A Ga atom (bonded to 4 O; 2.43 Å from the defect) at an O vacancy holding two H (charge +2; as one H on metal and a hydroxyl; the missing O was bonded to 1 Ga and 3 Zn; nearest metals Zn at 1.8 Å, Zn at 1.9 Å, Ga at 2.2 Å, Zn at 2.9 Å and Ga at 3.3 Å) in amorphous In-Ga-Zn-O (In:Ga:Zn = 1:3:2) was studied in r²SCAN (remark: not checked against measurements; a learned potential made the glass; without the cell's charged background, about 0.2 eV higher per unit of positive charge; with the core hole its sign may differ), where its initial-state ΔBE(Ga 1s) vs. the Ga mean in the defect-free film equals 0.01 eV and its defect-induced initial-state shift in the Ga 1s binding energy of the same atom equals 0.03 eV.
A Ga atom (bonded to 4 O; 3.59 Å from the defect) at an O vacancy (charge +2; the missing O was bonded to 2 Ga and 1 Zn; nearest metals Zn at 1.8 Å, Ga at 2.1 Å, Ga at 2.6 Å, Zn at 3.0 Å and Ga at 3.3 Å) in amorphous Ga-Zn oxide (Ga:Zn = 2:1) was studied in r²SCAN (remark: not checked against measurements; a learned potential made the glass; without the cell's charged background, about 0.2 eV higher per unit of positive charge; with the core hole its sign may differ), where its initial-state ΔBE(Ga 1s) vs. the Ga mean in the defect-free film equals -0.18 eV and its defect-induced initial-state shift in the Ga 1s binding energy of the same atom equals -0.13 eV.
Within r²SCAN, a Ga atom (bonded to 5 O; 3.47 Å from the defect) at an O vacancy holding two H (charge 0; as two H on metals; the missing O was bonded to 1 In, 1 Ga and 1 Zn; nearest metals Ga at 1.7 Å, Zn at 2.1 Å, In at 2.3 Å, Ga at 3.3 Å and Ga at 3.7 Å) in amorphous In-Ga-Zn oxide (In:Ga:Zn = 1:4:1) (remark: not checked against measurements; a learned potential made the glass; with the core hole its sign may differ) is found to have an initial-state ΔBE(Ga 1s) vs. the Ga mean in the defect-free film of -0.08 eV and a defect-induced initial-state shift in the Ga 1s binding energy of the same atom of 0.08 eV.
Within r²SCAN, a Ga atom (bonded to 4 O; 2.43 Å from the defect) at an O vacancy holding two H (charge +2; as one H on metal and a hydroxyl; the missing O was bonded to 3 Ga; nearest metals Ga at 1.8 Å, Ga at 1.9 Å, Ga at 2.3 Å, Ga at 3.0 Å and Ga at 3.7 Å) in amorphous Ga2O3 (remark: not checked against measurements; a learned potential made the glass; without the cell's charged background, about 0.2 eV higher per unit of positive charge; with the core hole its sign may differ) is found to have an initial-state ΔBE(Ga 1s) vs. the Ga mean in the defect-free film of 0.49 eV and a defect-induced initial-state shift in the Ga 1s binding energy of the same atom of 0.59 eV.
A Ga atom (bonded to 5 O; 3.70 Å from the defect) at an O vacancy holding one H (charge +1; as H on metal; the missing O was bonded to 2 In and 1 Ga; nearest metals Ga at 1.8 Å, In at 2.2 Å, In at 2.3 Å, In at 3.6 Å and Ga at 3.7 Å) in amorphous In-Ga-Zn-O (In:Ga:Zn = 3:2:1) was studied in r²SCAN (remark: not checked against measurements; a learned potential made the glass; without the cell's charged background, about 0.2 eV higher per unit of positive charge; with the core hole its sign may differ), where its initial-state ΔBE(Ga 1s) vs. the Ga mean in the defect-free film equals -0.09 eV and its defect-induced initial-state shift in the Ga 1s binding energy of the same atom equals 0.15 eV.
A Ga atom (bonded to 4 O; 3.93 Å from the defect) at an O vacancy with one H 6.0 Å away (charge -1; as H on metal; the missing O was bonded to 1 In and 2 Ga; the metals nearest to the vacant site are In at 2.0 Å, Zn at 2.3 Å, Ga at 2.5 Å, Ga at 3.0 Å and In at 3.1 Å) in amorphous In-Ga-Zn oxide (In:Ga:Zn = 2:3:1) was studied in r²SCAN (remark: not checked against measurements; a learned potential made the glass; it may ionize in a larger cell; metals trap two of the electrons, and in HSE06 such forms are almost never as stable as charge +1; without the cell's charged background, about 0.2 eV higher per unit of positive charge; with the core hole its sign may differ), where its initial-state ΔBE(Ga 1s) vs. the Ga mean in the defect-free film equals 0.10 eV and its defect-induced initial-state shift in the Ga 1s binding energy of the same atom equals 0.17 eV.
A Ga atom (bonded to 4 O; to 5 O without the defect; 2.26 Å from the defect) at an O vacancy with one H 2.4 Å away (charge -1; as H on metal; the missing O was bonded to 1 In and 2 Ga; the metals nearest to the vacant site are Ga at 1.3 Å, In at 1.9 Å, Ga at 2.2 Å, Ga at 3.6 Å and In at 3.6 Å) in non-crystalline In-Ga oxide of metal composition In:Ga = 1:1 was studied in r²SCAN (remark: not checked against measurements; a learned potential made the glass; metals trap two of the electrons, and in HSE06 such forms are almost never as stable as charge +1; without the cell's charged background, about 0.2 eV higher per unit of positive charge; with the core hole its sign may differ), where its initial-state ΔBE(Ga 1s) vs. the Ga mean in the defect-free film equals 0.23 eV and its defect-induced initial-state shift in the Ga 1s binding energy of the same atom equals 0.20 eV.
A Ga atom (bonded to 4 O; 3.98 Å from the defect) at an O vacancy (charge +2; the missing O was bonded to 2 Ga and 2 Zn; nearest metals Zn at 2.1 Å, Ga at 2.5 Å, Zn at 2.5 Å, Ga at 3.3 Å and Ga at 3.3 Å) in amorphous In-Ga-Zn oxide (In:Ga:Zn = 1:3:6) was studied in r²SCAN (remark: not checked against measurements; a learned potential made the glass; includes a lasting rearrangement of the glass; without the cell's charged background, about 0.2 eV higher per unit of positive charge; with the core hole its sign may differ), where its initial-state ΔBE(Ga 1s) vs. the Ga mean in the defect-free film equals -0.42 eV and its defect-induced initial-state shift in the Ga 1s binding energy of the same atom equals -0.03 eV.
A Ga atom (bonded to 4 O; 3.47 Å from the defect) at an O vacancy holding two H (charge +2; as one H on metal and a hydroxyl; the missing O was bonded to 2 Ga and 1 Zn; nearest metals Ga at 1.9 Å, Ga at 1.9 Å, Ga at 3.5 Å, Zn at 3.8 Å and Ga at 3.8 Å) in non-crystalline Ga-Zn oxide of metal composition Ga:Zn = 1:1 was studied in r²SCAN (remark: not checked against measurements; a learned potential made the glass; includes a lasting rearrangement of the glass; without the cell's charged background, about 0.2 eV higher per unit of positive charge; with the core hole its sign may differ), where its initial-state ΔBE(Ga 1s) vs. the Ga mean in the defect-free film equals 0.05 eV and its defect-induced initial-state shift in the Ga 1s binding energy of the same atom equals 0.20 eV.
A Ga atom (bonded to 4 O; 3.80 Å from the defect) at interstitial H (charge +1; as a hydroxyl; nearest metals Ga at 2.5 Å, Ga at 2.7 Å, Ga at 2.7 Å, In at 2.7 Å and Ga at 3.3 Å) in non-crystalline In-Ga oxide of metal composition In:Ga = 1:2 was studied in r²SCAN (remark: not checked against measurements; a learned potential made the glass; without the cell's charged background, about 0.2 eV higher per unit of positive charge; with the core hole its sign may differ), where its initial-state ΔBE(Ga 1s) vs. the Ga mean in the defect-free film equals 0.21 eV and its defect-induced initial-state shift in the Ga 1s binding energy of the same atom equals 0.06 eV.
Within r²SCAN, a Ga atom (bonded to 5 O; 2.47 Å from the defect) at an O vacancy (charge +2; the missing O was bonded to 2 In and 2 Ga; nearest metals In at 2.1 Å, Ga at 2.2 Å, In at 2.2 Å, Ga at 2.5 Å and Ga at 3.7 Å) in non-crystalline In-Ga oxide of metal composition In:Ga = 2:1 (remark: not checked against measurements; a learned potential made the glass; without the cell's charged background, about 0.2 eV higher per unit of positive charge; with the core hole its sign may differ) is found to have an initial-state ΔBE(Ga 1s) vs. the Ga mean in the defect-free film of 0.26 eV and a defect-induced initial-state shift in the Ga 1s binding energy of the same atom of 0.09 eV.
A Ga atom (neighbours O at 1.87, 1.88, 1.98, 1.98 and 1.99 Å; nearest metal Ga at 2.73 Å) in non-crystalline Ga-Zn oxide of metal composition Ga:Zn = 5:1 (quenched structure 5, no defects) was studied in r²SCAN (remark: not checked against measurements; a learned potential made the glass), where its initial-state ΔBE(Ga 1s) vs. the Ga mean in the defect-free film equals -0.03 eV.
A Ga atom (bonded to 5 O; to 4 O without the defect; 3.21 Å from the defect) at an O vacancy (charge +2; the missing O was bonded to 2 In and 1 Ga; nearest metals In at 2.3 Å, Ga at 2.3 Å, In at 2.4 Å, Ga at 3.2 Å and In at 3.4 Å) in non-crystalline In-Ga oxide of metal composition In:Ga = 3:1 was studied in r²SCAN (remark: not checked against measurements; a learned potential made the glass; includes a lasting rearrangement of the glass; without the cell's charged background, about 0.2 eV higher per unit of positive charge; with the core hole its sign may differ), where its initial-state ΔBE(Ga 1s) vs. the Ga mean in the defect-free film equals -0.34 eV and its defect-induced initial-state shift in the Ga 1s binding energy of the same atom equals -0.29 eV.
Within r²SCAN, a Ga atom (neighbours O at 1.88, 1.89, 1.89, 1.92 and 2.24 Å; nearest metal Zn at 2.92 Å; 2.38 Å from the defect) at interstitial H (charge +1; as a hydroxyl; nearest metals Ga at 2.4 Å, Ga at 2.4 Å, Zn at 2.6 Å, Zn at 2.7 Å and In at 2.8 Å) in amorphous In-Ga-Zn-O (In:Ga:Zn = 1:2:1) (remark: not checked against measurements; a learned potential made the glass; without the cell's charged background, about 0.2 eV higher per unit of positive charge; with the core hole its sign may differ) is found to have an initial-state ΔBE(Ga 1s) vs. the Ga mean in the defect-free film of 0.41 eV and a defect-induced initial-state shift in the Ga 1s binding energy of the same atom of 0.33 eV.
Within r²SCAN, a Ga atom (bonded to 4 O; 3.60 Å from the defect) at an O vacancy (charge 0; the missing O was bonded to 2 In and 1 Ga; nearest metals In at 1.6 Å, Ga at 1.7 Å, In at 2.2 Å, In at 3.1 Å and Zn at 3.5 Å) in amorphous In-Ga-Zn oxide (In:Ga:Zn = 3:1:1) (remark: not checked against measurements; a learned potential made the glass; with the core hole its sign may differ) is found to have an initial-state ΔBE(Ga 1s) vs. the Ga mean in the defect-free film of 0.26 eV and a defect-induced initial-state shift in the Ga 1s binding energy of the same atom of 0.08 eV.
Within r²SCAN, a Ga atom (bonded to 5 O; 3.46 Å from the defect) at interstitial H (charge -1; as a hydroxyl; nearest metals Zn at 2.6 Å, In at 2.8 Å, Ga at 2.8 Å, In at 2.8 Å and Zn at 2.9 Å) in amorphous In-Ga-Zn oxide (In:Ga:Zn = 3:1:2) (remark: not checked against measurements; a learned potential made the glass; it may ionize in a larger cell; metals trap two of the electrons, and in HSE06 such forms are almost never as stable as charge +1; without the cell's charged background, about 0.2 eV higher per unit of positive charge; with the core hole its sign may differ) is found to have an initial-state ΔBE(Ga 1s) vs. the Ga mean in the defect-free film of -0.23 eV and a defect-induced initial-state shift in the Ga 1s binding energy of the same atom of 0.07 eV.